{"compound": "Pd15AgSn4", "space_group": "#123", "method": "r2SCAN+SOC", "density of states N(E) averaged over approximately EF ± 0.4 eV [states/eV per atom]": 0.595}
{"compound": "CsRbAgSb", "space_group": "#11", "system": "neutral interstitial silver, 32-atom cell", "method": "vdW-DF3-opt1", "remark": "doubtful: the cell, or its vacuum, may be too small for this result", "calculated largest spacing between adjacent energy levels near the Fermi level [eV]": 0.798}
{"compound": "Fe3Ru5Co2Ni4", "space_group": "#38", "method": "BEEF-vdW", "density of states N(E) averaged over approximately EF ± 0.4 eV [states/eV per atom]": 1.425, "spin polarization near EF [%]": -8.11, "maximum local spin moment [μB]": 2.510}
{"compound": "ordered CoGe0.625Si0.375", "space_group": "#146", "system": "neutral silicon-on-germanium antisite defect (site 3 of 3), 32-atom cell, from the pure elements", "method": "GGA-PBEsol", "E_form [eV]": -0.83}
{"compound": "L12 Ni3Sn", "space_group": "#221", "system": "tantalum substitutional on tin, 1 in 8", "method": "r²SCAN", "density of states N(E) averaged over approximately EF ± 0.4 eV [states/eV per atom]": 0.595}
{"compound": "Zr2Co2Sn", "space_group": "#65", "system": "(100) face, 5.8 Å film", "method": "rev-vdW-DF2", "remark": "doubtful: it includes the strain energy of another functional's geometry", "γ_surf [J/m^2]": 2.00}
{"compound": "BaLaSr2Zn", "space_group": "#63", "method": "r²SCAN", "mean La–neighbor distance (13 nearest neighbors) [Å]": 3.932}
{"compound": "LaScZn2", "space_group": "#123", "system": "(110) face, 4.9 Å film", "method": "HSE12s", "calculated VBM–CBM gap [eV]": 0.00}
{"compound": "Ga6Al3As5TeSb3", "space_group": "#143", "system": "far pair", "method": "r²SCAN", "binding energy Eb of the defect pair (negative for attraction) [eV]": 0.013}
{"compound": "SrCaPd6Ga", "space_group": "#8", "method": "r²SCAN", "formation energy [eV per atom]": -0.64}
{"compound": "Mo3B2", "space_group": "#127", "system": "platinum substitutional on molybdenum (12-fold site), 1 in 18", "method": "rMS-RPBEl", "remark": "doubtful: it includes the strain energy of another functional's geometry", "substitution energy [eV]": -0.09}
{"compound": "AgZnTe2", "space_group": "I-42d", "method": "GGA-PBEsol", "formation energy [eV per atom]": -0.12}
{"compound": "SrCaAu2Ga2", "space_group": "P-3m1", "system": "(11-20) surface, 9.1 Å film", "method": "rev-vdW-DF2", "density of states N(E) averaged over approximately EF ± 0.2 eV [states/eV per atom]": 0.567}
{"compound": "Y3CuAg2", "space_group": "#123", "method": "r²SCAN", "mean atomic volume [Å³ per atom]": 22.8}
{"compound": "Sc2MoAl3", "space_group": "#166", "method": "r²SCAN", "lattice parameter a [Å]": 5.355, "unit-cell edge length c [Å]": 13.08}
{"compound": "Bi4S3OTe2", "space_group": "#21", "method": "SevenNet-l3i5 (machine-learned potential)", "largest normal-mode wavenumber at the simulation cell's Brillouin-zone center [cm-1]": 365.6}
{"compound": "MgCd6Se6Te", "space_group": "R3m", "system": "neutral Cd vacancy (site 3 of 6), 42-atom cell, from the pure elements", "method": "GGA-PBEsol", "E_form [eV]": 3.39}
{"compound": "MgBeZnTe3", "space_group": "P3m1", "system": "(11-20) surface, 4.2 Å film", "method": "HSE", "mean nearest-neighbour distance [Å]": 2.503, "slab thickness d between the centres of the outermost atoms [Å]": 2.859, "shortest interatomic contact [Å]": 2.361}
{"compound": "Cs2SrSn2S4", "space_group": "#12", "method": "GGA-PBEsol", "formation energy [eV per atom]": -1.15}
{"compound": "InCrS3", "space_group": "#36", "method": "HSE12s", "calculated VBM–CBM gap [eV]": 1.78}
{"compound": "C15 Laves phase TaV2", "system": "gallium substitutional on vanadium, 1 in 16", "method": "r²SCAN", "lattice parameter a [Å]": 7.111, "mean dopant–neighbour distance over the 6 closest atoms [Å]": 2.560, "volumetric strain based on volume per atom [%]": 0.366}
{"compound": "LiAgCu4Ga2S8", "space_group": "Amm2", "method": "GGA-PBEsol", "mean Li–neighbor distance (4 nearest neighbors) [Å]": 2.364}
{"compound": "Ga2AlSb3", "space_group": "#157", "system": "lead substitutional on aluminum, 1 in 6", "method": "HSE", "calculated largest spacing between adjacent energy levels near the Fermi level [eV]": 0.407, "calculated gap between the highest occupied and lowest unoccupied levels [eV]": 0.000}
{"compound": "Zr3Ge", "space_group": "#82", "method": "GGA-PBEsol", "density of states N(E) averaged over approximately EF ± 0.4 eV [states/eV per atom]": 0.973}
{"compound": "TlMnVCl6", "space_group": "#149", "system": "(11-20) face, 12.6 Å film", "method": "GGA-PBEsol", "workfunction [eV]": 5.43}
{"compound": "CdAl2SnO6", "space_group": "#146", "system": "neutral vacancy on the aluminum sublattice (site 1 of 2), 40-atom cell", "method": "GGA-PBEsol", "calculated largest spacing between adjacent energy levels near the Fermi level [eV]": 2.012, "calculated gap between the highest occupied and lowest unoccupied levels [eV]": 0.000}
{"compound": "Mg3Ir2RhGa3", "space_group": "#189", "system": "(10-10) face, 6.3 Å film", "method": "DFT-LDA", "density of states N(E) averaged over approximately EF ± 0.2 eV [states/eV per atom]": 0.391}
{"compound": "ordered Ge0.8125Si0.1875", "space_group": "#8", "method": "HSE", "calculated largest spacing between adjacent energy levels near the Fermi level [eV]": 0.958, "calculated gap between the highest occupied and lowest unoccupied levels [eV]": 0.958}
{"compound": "RuPtNi2", "space_group": "#119", "method": "DFT-LDA", "remark": "doubtful: it includes the strain energy of another functional's geometry", "formation energy [eV per atom]": 0.02}
{"compound": "Ti5ReMo2", "space_group": "#25", "method": "HSE", "calculated VBM–CBM gap [eV]": 0.00}
{"compound": "RuGaO4", "system": "(001) film, about 8 Å thick ({101} on the underlying tetragonal axes), with Se for the outermost O", "method": "GGA-PBEsol", "mean nearest-neighbour distance [Å]": 1.991, "distance between the outermost atomic planes [Å]": 8.316, "substituent–host NN distance in the slab [Å]": 2.374}
{"compound": "RbAuSeS2", "space_group": "C2/c", "system": "(110) surface, 10.9 Å film", "method": "sX-LDA", "calculated VBM–CBM gap [eV]": 2.17}